DFT results

Compound & System & Method & Remark & Result \\
\hline
cleavage of the Si–O bond by aqueous NH$_2$O⁻ in the Si(OSiH$_3$)$_2$(OH)-OSiH$_3$ cluster model of SiO$_2$ & 3 further explicit waters, etchant at 1 mol/L, an alternative to the lowest path found, associative path & PBE0-D3(BJ)/SMD//B3LYP-D4 & this method missed its lab check & Gibbs energy barrier at 25 °C (largest rise from the reactants or any minimum reached first) 88.5 kJ/mol \\
aqueous scission of the Si-Si bond in Si(OH)$_2$-Si by HF$_2$⁻ together with NH$_4$⁺ on the edge of a 10-atom silicon cage terminated with H, a cluster model of Si (100) & 3 further explicit waters, etchant at 1 mol/L, its parts already together, associative path & PBE0-D3(BJ)/SMD//B3LYP-D4 & this method missed its lab check & Gibbs energy barrier at 25 °C (largest rise from the reactants or any minimum reached first) 55.0 kJ/mol; log10 of the Eyring rate per bond in s⁻¹ (25 °C, 1 mol/L of preassociated etchant) 3.2 \\
Al(OH)$_2$(H$_2$O)-SbH$_2$ + H$_2$O$_2$ reaction in water (Al–Sb bond oxidation, cluster model of AlSb) & 3 further explicit waters, etchant at 1 mol/L, multistep oxidation & ωB97M-V/SMD//B3LYP-D4 & this method missed its lab check; the metal has fewer neighbors than in many solids, so may react far more easily than its film; the metal may hold too few waters; ωB97M-V's barriers on metals are below measured ones & Gibbs energy barrier at 25 °C (largest rise from the reactants or any minimum reached first) 36.9 kJ/mol; log10 of the Eyring rate per bond in s⁻¹ (25 °C, 1 mol/L of etchant) 6.3 \\
wet-etch step in which HF in water breaks the Zr-O bond of the ZrO$_2$ cluster model Zr(OH)$_3$-OZr(OH)$_3$ & 2 further explicit waters, etchant at 1 mol/L, a path on which the metal first binds the new group & ωB97M-V/SMD//B3LYP-D4 & this method missed its lab check; the metal has fewer neighbors than in many solids, so may react far more easily than its film; the metal may hold too few waters; ωB97M-V's barriers on metals are below measured ones; forms with a further bridge, which can be much lower, were left out & Gibbs energy barrier at 25 °C (largest rise from the reactants or any minimum reached first) 56.1 kJ/mol; log10 of the Eyring rate per bond in s⁻¹ (25 °C, 1 mol/L of etchant) 3.0 \\
acidic Ge–O hydrolysis (cluster: Ge(OGeH$_3$)(OH)$_2$-OGeH$_3$, model for: GeO$_2$, etchant: aq. H$_3$O⁺) & 3 further explicit waters, etchant at 1 mol/L, associative path & LC-ωPBE-D3(BJ)/SMD//B3LYP-D4 & this method missed its lab check; probably too high, as the hydronium must stay beside the bond & Gibbs energy barrier at 25 °C (largest rise from the reactants or any minimum reached first) 51.8 kJ/mol; log10 of the Eyring rate per bond in s⁻¹ (25 °C, 1 mol/L of etchant) 3.7 \\
aqueous-phase Si–N bond cleavage by H2O in the silicon nitride model cluster Si(NH$_2$)$_3$-NH$_2$ & no further explicit waters, etchant at 1 mol/L, an alternative to the lowest path found, associative path & ωB97M-V/C-PCM//B3LYP-D4 & this method missed its lab check; ωB97M-V's Si-N barriers are far below those from measured etch rates & Gibbs energy barrier at 25 °C (largest rise from the reactants or any minimum reached first) 108.7 kJ/mol \\
the aqueous cleavage of the Si-N bond of Si(NH2)2(OH)-NHSiH3 (a cluster model of silicon nitride) by HF & 4 further explicit waters, etchant at 1 mol/L, an alternative to the lowest path found, associative path & ωB97M-V/SMD//B3LYP-D4 & this method missed its lab check; ωB97M-V's Si-N barriers are far below those from measured etch rates & Gibbs energy barrier at 25 °C (largest rise from the reactants or any minimum reached first) 59.4 kJ/mol \\
aqueous reaction GeF$_3$-OSi(OH)$_3$ + HF (Ge–O cleavage, Ge silicate cluster model) & 3 further explicit waters, etchant at 1 mol/L, a second alternative to the lowest path found, associative path & PBE0-D3(BJ)/SMD//B3LYP-D4 & this method missed its lab check; rough, as a constrained structure stands in for a saddle & Gibbs energy barrier at 25 °C (largest rise from the reactants or any minimum reached first) 38.7 kJ/mol \\
F⁻-induced Ge-Ge bond breaking in Ge(GeH$_3$)(OH)$_2$-GeH$_3$ (a germanium cluster model) in water & 1 further explicit water, etchant at 1 mol/L, associative path & ωB97M-V/SMD//B3LYP-D4 & this method missed its lab check; with so few waters the barrier may be far off; ωB97M-V's barriers for Ge and SiGe are far above those from measured etch rates & Gibbs energy barrier at 25 °C (largest rise from the reactants or any minimum reached first) 81.2 kJ/mol; log10 of the Eyring rate per bond in s⁻¹ (25 °C, 1 mol/L of etchant) -1.4; log10 of the second-order Eyring rate constant per bond in L mol⁻¹ s⁻¹ (25 °C, dilute limit) -1.2 \\
neutral aqueous hydrolysis of TaO(OH)$_2$–OTaO(OH)$_2$ (a cluster mimicking Ta$_2$O$_5$) at the Ta–O bond & no further explicit waters, etchant at 1 mol/L, hydrolysis & ωB97M-V/SMD//B3LYP-D4 & this method missed its lab check; the metal has fewer neighbors than in many solids, so may react far more easily than its film; the metal may hold too few waters; ωB97M-V's barriers on metals are below measured ones; forms with a further bridge, which can be much lower, were left out & Gibbs energy barrier at 25 °C (largest rise from the reactants or any minimum reached first) 47.3 kJ/mol; log10 of the Eyring rate per bond in s⁻¹ (25 °C, in pure water) 4.5 \\
the aqueous cleavage of the Al-O bond of Al(OH)F(H2O)-OAl(OH)2(H2O) (a cluster model of Al2O3) by HF & 3 further explicit waters, etchant at 1 mol/L, a path on which the metal first binds the new group & r²SCAN-D4/SMD//B3LYP-D4 & this method missed its lab check; the metal has fewer neighbors than in many solids, so may react far more easily than its film; the metal may hold too few waters; ωB97M-V's barriers on metals are below measured ones; forms with a further bridge, which can be much lower, were left out & Gibbs energy barrier at 25 °C (largest rise from the reactants or any minimum reached first) 45.9 kJ/mol; log10 of the Eyring rate per bond in s⁻¹ (25 °C, 1 mol/L of etchant) 4.7 \\
neutral aqueous hydrolysis of YCl$_2$(H$_2$O)–OY(OH)$_2$(H$_2$O) (a cluster mimicking Y$_2$O$_3$) at the Y–O bond & 3 further explicit waters, in pure water, hydrolysis & PBE0-D3(BJ)/SMD//B3LYP-D4 & this method missed its lab check; the metal has fewer neighbors than in many solids, so may react far more easily than its film; the metal may hold too few waters; ωB97M-V's barriers on metals are below measured ones; forms with a further bridge, which can be much lower, were left out & Gibbs energy barrier at 25 °C (largest rise from the reactants or any minimum reached first) 47.2 kJ/mol; log10 of the Eyring rate per bond in s⁻¹ (25 °C, in pure water) 4.5 \\
the aqueous oxidation of the Ge-Ge bond of GeH3-GeH3 (a cluster model of germanium) by ClO⁻ & 3 further explicit waters, etchant at 1 mol/L, one-step oxidation & LC-ωPBE-D3(BJ)/SMD//B3LYP-D4 & this method missed its lab check; only the oxidant's O transfer was searched, and its Cl transfer may be much faster; ωB97M-V's barriers for Ge and SiGe are far above those from measured etch rates & Gibbs energy barrier at 25 °C (largest rise from the reactants or any minimum reached first) 161.0 kJ/mol; log10 of the Eyring rate per bond in s⁻¹ (25 °C, 1 mol/L of etchant) -15.4 \\
Si–Si bond cleavage by water in the Si cluster model Si(SiH$_3$)(OH)$_2$-SiH$_3$ in the aqueous phase & 4 further explicit waters, in pure water, direct path with no adduct & ωB97M-V/C-PCM//B3LYP-D4 & this method missed its lab check & Gibbs energy barrier at 25 °C (largest rise from the reactants or any minimum reached first) 95.1 kJ/mol; log10 of the Eyring rate per bond in s⁻¹ (25 °C, in pure water) -3.9 \\
acidic Ge–Si hydrolysis (cluster: Ge(OH)$_3$-SiH$_3$, model for: SiGe, etchant: aq. H$_3$O⁺) & 3 further explicit waters, etchant at 1 mol/L, dissociative path & ωB97M-V/C-PCM//B3LYP-D4 & this method missed its lab check; probably too high, as the hydronium must stay beside the bond; ωB97M-V's barriers for Ge and SiGe are far above those from measured etch rates & Gibbs energy barrier at 25 °C (largest rise from the reactants or any minimum reached first) 229.7 kJ/mol; log10 of the Eyring rate per bond in s⁻¹ (25 °C, 1 mol/L of etchant) -27.4 \\
the aqueous cleavage of the Si-Si bond of Si(SiH3)2F-SiH3 (a cluster model of silicon) by acid hydrolysis with H3O⁺ & 3 further explicit waters, etchant at 1 mol/L, associative path & ωB97M-V/SMD//B3LYP-D4 & this method missed its lab check; probably too high, as the hydronium must stay beside the bond & Gibbs energy barrier at 25 °C (largest rise from the reactants or any minimum reached first) 166.4 kJ/mol; log10 of the Eyring rate per bond in s⁻¹ (25 °C, 1 mol/L of etchant) -16.4; log10 of the second-order Eyring rate constant per bond in L mol⁻¹ s⁻¹ (25 °C, dilute limit) -16.4 \\
the aqueous oxidation of the Si-Si bond of SiHF2-SiH3 (a cluster model of silicon) by H2O2 with HF & 3 further explicit waters, etchant at 1 mol/L, its parts already together, multistep oxidation & r²SCAN-D4/SMD//B3LYP-D4 & this method missed its lab check & Gibbs energy barrier at 25 °C (largest rise from the reactants or any minimum reached first) 25.2 kJ/mol; log10 of the Eyring rate per bond in s⁻¹ (25 °C, 1 mol/L of preassociated etchant) 8.4 \\
the aqueous oxidation of the Si-Ge bond of Si(GeH3)3-GeH3 (a cluster model of SiGe) by peracetic acid with HF & 3 further explicit waters, etchant at 1 mol/L, its parts already together, one-step oxidation & LC-ωPBE-D3(BJ)/SMD//B3LYP-D4 & this method missed its lab check; ωB97M-V's barriers for Ge and SiGe are far above those from measured etch rates & Gibbs energy barrier at 25 °C (largest rise from the reactants or any minimum reached first) 143.0 kJ/mol; log10 of the Eyring rate per bond in s⁻¹ (25 °C, 1 mol/L of preassociated etchant) -12.3 \\
aqueous Si–N cleavage of the Si(NH$_2$)$_3$-NH$_2$ cluster model of SiN_x with water as the reactant and HF as the promoter & 3 further explicit waters, etchant at 1 mol/L, associative path & PBE0-D3(BJ)/SMD//B3LYP-D4 & this method missed its lab check; another of the molecules may react from a side branch more easily; ωB97M-V's Si-N barriers are far below those from measured etch rates & Gibbs energy barrier at 25 °C (largest rise from the reactants or any minimum reached first) 40.8 kJ/mol; log10 of the Eyring rate per bond in s⁻¹ (25 °C, 1 mol/L of etchant) 5.6 \\
aqueous oxidation of the Ge-Ge bond of Ge(OGeH3)2(GeH3)-GeH3 (a cluster model of germanium under its native oxide) by HO2⁻ & 3 further explicit waters, etchant at 1 mol/L, multistep oxidation & LC-ωPBE-D3(BJ)/SMD//B3LYP-D4 & this method missed its lab check; ωB97M-V's barriers for Ge and SiGe are far above those from measured etch rates & Gibbs energy barrier at 25 °C (largest rise from the reactants or any minimum reached first) 100.6 kJ/mol; log10 of the Eyring rate per bond in s⁻¹ (25 °C, 1 mol/L of etchant) -4.8 \\
wet-chemical oxidation of SiGe by aqueous H$_2$O$_2$ as modeled at the Ge-Ge bond of the Ge(SiH$_3$)$_2$(OH)-GeH$_3$ cluster & 3 further explicit waters, etchant at 1 mol/L, an alternative to the lowest path found, multistep oxidation & ωB97M-V/SMD//B3LYP-D4 & this method missed its lab check; ωB97M-V's barriers for Ge and SiGe are far above those from measured etch rates & Gibbs energy barrier at 25 °C (largest rise from the reactants or any minimum reached first) 154.7 kJ/mol \\
the aqueous cleavage of the Si-N bond of Si(OH)3-NHSiH3 (a cluster model of silicon nitride) by water & 2 further explicit waters, in pure water, an alternative to the lowest path found, associative path & LC-ωPBE-D3(BJ)/SMD//B3LYP-D4 & this method missed its lab check; ωB97M-V's Si-N barriers are far below those from measured etch rates & Gibbs energy barrier at 25 °C (largest rise from the reactants or any minimum reached first) 100.6 kJ/mol \\
cleavage of the Si–C bond in SiF$_3$-CH$_2$Si(OH)$_3$ (model cluster for SiC or SiCO) by aqueous F⁻ & 3 further explicit waters, etchant at 1 mol/L, associative path & PBE0-D3(BJ)/SMD//B3LYP-D4 & this method missed its lab check & Gibbs energy barrier at 25 °C (largest rise from the reactants or any minimum reached first, even off the path) 117.9 kJ/mol; log10 of the Eyring rate per bond in s⁻¹ (25 °C, 1 mol/L of etchant) -7.9 \\
the aqueous cleavage of the Si-Ge bond of Si(OH)2F-GeH3 (a cluster model of SiGe) by HF2⁻ & 3 further explicit waters, etchant at 1 mol/L, associative path & r²SCAN-D4/SMD//B3LYP-D4 & this method missed its lab check; ωB97M-V's barriers for Ge and SiGe are far above those from measured etch rates & Gibbs energy barrier at 25 °C (largest rise from the reactants or any minimum reached first) 35.3 kJ/mol; log10 of the Eyring rate per bond in s⁻¹ (25 °C, 1 mol/L of etchant) 6.6 \\
aqueous reaction of H$_3$PO$_4$ with TaO(OH)$_2$-NHTaO(OH)$_2$ (a model cluster for the oxidised surface of tantalum nitride) that breaks the Ta–N bond & 3 further explicit waters, etchant at 1 mol/L, an alternative to the lowest path found, a path on which the metal first binds the new group & r²SCAN-D4/SMD//B3LYP-D4 & this method missed its lab check; the metal has fewer neighbors than in many solids, so may react far more easily than its film; the metal may hold too few waters; ωB97M-V's barriers on metals are below measured ones; forms with a further bridge, which can be much lower, were left out & Gibbs energy barrier at 25 °C (largest rise from the reactants or any minimum reached first) 52.5 kJ/mol \\
aqueous-phase oxidation of the Si-Si bond of Si(OH)$_3$-Si(SiH$_3$)(GeH$_3$)$_2$ (SiGe cluster model) by PAA & 3 further explicit waters, etchant at 1 mol/L, multistep oxidation & ωB97M-V/SMD//B3LYP-D4 & this method missed its lab check & Gibbs energy barrier at 25 °C (largest rise from the reactants or any minimum reached first) 70.6 kJ/mol; log10 of the Eyring rate per bond in s⁻¹ (25 °C, 1 mol/L of etchant) 0.4; log10 of the second-order Eyring rate constant per bond in L mol⁻¹ s⁻¹ (25 °C, dilute limit) 0.4 \\
cleavage of the Cd–Te bond by aqueous OH⁻ in the Cd(OH)(H$_2$O)$_2$-TeH cluster model of CdTe & 3 further explicit waters, etchant at 1 mol/L, hydrolysis & PBE0-D3(BJ)/SMD//B3LYP-D4 & this method missed its lab check; the metal has fewer neighbors than in many solids, so may react far more easily than its film; the metal may hold too few waters; ωB97M-V's barriers on metals are below measured ones & Gibbs energy barrier at 25 °C (largest rise from the reactants or any minimum reached first) 58.4 kJ/mol; log10 of the Eyring rate per bond in s⁻¹ (25 °C, 1 mol/L of etchant) 2.6 \\
Ge-Ge bond breaking by HF in aqueous germanium etching (cluster model Ge(GeH$_3$)(OH)$_2$-GeH$_3$) & no further explicit waters, etchant at 1 mol/L, an alternative to the lowest path found, dissociative path & r²SCAN-D4/SMD//B3LYP-D4 & this method missed its lab check; ωB97M-V's barriers for Ge and SiGe are far above those from measured etch rates & Gibbs energy barrier at 25 °C (largest rise from the reactants or any minimum reached first) 174.0 kJ/mol \\
Si–Si bond cleavage by water in the Si cluster model Si(SiH$_3$)F$_2$-SiH$_3$ in the aqueous phase & 1 further explicit water, in pure water, direct path with no adduct & ωB97M-V/SMD//B3LYP-D4 & this method missed its lab check & Gibbs energy barrier at 25 °C (largest rise from the reactants or any minimum reached first) 107.1 kJ/mol; log10 of the Eyring rate per bond in s⁻¹ (25 °C, in pure water) -6.0 \\
aqueous reaction HfF$_3$-OSi(OH)$_3$ + H$_3$PO$_4$ (Hf–O cleavage, Hf silicate cluster model) & 3 further explicit waters, etchant at 1 mol/L, a path on which the metal first binds the new group & ωB97M-V/SMD//B3LYP-D4 & this method missed its lab check; the metal has fewer neighbors than in many solids, so may react far more easily than its film; the metal may hold too few waters; ωB97M-V's barriers on metals are below measured ones; forms with a further bridge, which can be much lower, were left out & Gibbs energy barrier at 25 °C (largest rise from the reactants or any minimum reached first) 35.8 kJ/mol; log10 of the Eyring rate per bond in s⁻¹ (25 °C, 1 mol/L of etchant) 6.5 \\
cleavage of the Si–O bond in Si(OSiH$_3$)$_2$(CH$_3$)-OSiH$_3$, a molecular model of low-k organosilicate glass, by aqueous HF + H$_3$O⁺ & 3 further explicit waters, etchant at 1 mol/L, its parts already together, associative path & r²SCAN-D4/SMD//B3LYP-D4 & this method missed its lab check & Gibbs energy barrier at 25 °C (largest rise from the reactants or any minimum reached first) 83.5 kJ/mol; log10 of the Eyring rate per bond in s⁻¹ (25 °C, 1 mol/L of preassociated etchant) -1.8 \\
wet-etch step in which H$_3$PO$_4$ in water breaks the In-N bond of the InN cluster model InCl$_2$(H$_2$O)-NHIn(OH)$_2$(H$_2$O) & 3 further explicit waters, etchant at 1 mol/L, a path on which the metal first binds the new group & ωB97M-V/C-PCM//B3LYP-D4 & this method missed its lab check; the metal has fewer neighbors than in many solids, so may react far more easily than its film; the metal may hold too few waters; ωB97M-V's barriers on metals are below measured ones; forms with a further bridge, which can be much lower, were left out & Gibbs energy barrier at 25 °C (largest rise from the reactants or any minimum reached first) 67.2 kJ/mol; log10 of the Eyring rate per bond in s⁻¹ (25 °C, 1 mol/L of etchant) 1.0 \\